DFT results

We ran DFT-r2SCAN on LaYO3 (P3m1) and found that its calculated E_gap is 4.48 eV.

We ran MACE-MPA-0 (machine-learned potential) on YLuO3 (P-3m1) and found that its Hill-averaged shear modulus G_H is 53.36 GPa, its modulus of elasticity (Hill average) is 143.8 GPa, its C11 is 265.1 GPa, its C12 is 147.5 GPa, its C13 is 107.5 GPa and its C33 is 192.3 GPa.

We ran SevenNet-l3i5 (machine-learned potential) on Cu1 Ni2 Pd1 Sn4 (P2/m) and found that its mean atomic volume is 18.7 Å³/atom.

When a two-dimensional (2D) nanosheet of As1 Ge1 Se1 is calculated with r2SCAN+rVV10, the ionization energy is 5.94 eV.

When Al1 Ga5 P6 (Cm) (under biaxial strain of +1% in the (001) plane) is calculated with PET-OMAD-S+D3(BJ) (machine-learned potential), the elastic strain energy is 2.222 meV atom⁻¹ and the average in-plane stress (σ_xx + σ_yy)/2 (tensile > 0) is 1.789 GPa.

When W4Se5Te3 (Cm) (+1.6% biaxial strain in the (100) plane, other dimensions held) is calculated with PBE+D3(BJ), the elastic strain energy is 6.915 meV atom⁻¹ and the average in-plane stress (σ_xx + σ_yy)/2 (tensile > 0) is 3.116 GPa.

We ran DFT-r2SCAN on a two-dimensional (2D) nanosheet of Cr1 Pb2 Te6 W1 and found that its net magnetic moment μ is 0.28 Bohr magnetons per atom.

We ran PET-OMAD-S (machine-learned potential) on Re1 S1 Te3 W1 (P3m1) (remark: doubtful: it includes the strain energy of another functional's geometry) and found that its formation energy per atom is 0.00 eV/atom.